Simulation summary

The band of the antisymmetric Si-O stretch of O bonded to two Si (the higher in wavenumber of 2 such; one mode per cell) at the reacting site after the step O-H* + O-SiMe2(NMe2)* → (O)2SiMe2* + HNMe2 (earlier: SiMe2(NMe2)2 binds at O-H and loses NMe2 as HNMe2) on amorphous SiO2 surface with 4.1 OH groups per nm² (cell area 1.5 nm²) was studied in rev-vdW-DF2 (remark: such values missed their lab check in r2SCAN+rVV10; one small patch, and a learned potential made the glass; the product may have lower forms), where its harmonic wavenumber equals 1007 cm^-1.
Within DFT-r2SCAN, an In atom (bonded to 5 O; 3.66 Å from the defect) at an O vacancy holding one H (charge -1; as H on metal; the missing O was bonded to 2 In and 1 Ga; nearest metals In at 2.0 Å, In at 2.3 Å, Ga at 2.4 Å, Ga at 3.0 Å and Zn at 3.5 Å) in amorphous In-Ga-Zn oxide (In:Ga:Zn = 3:1:2) (remark: such values missed their lab check, which had only other elements; a learned potential made the glass; metals trap two of the electrons, and in HSE06 such forms are almost never as stable as charge +1) is found to have a nuclear quadrupole interaction constant C_Q(¹¹⁵In) of -344 MHz and an EFG asymmetry parameter η of 0.49.